Calculated properties

At the a learned potential, which relaxed it where DFT didn't level, MnSbF8 (space group P-1) shows a formation energy of the structure optimised solely with a machine-learnt potential of -2.448 eV per atom.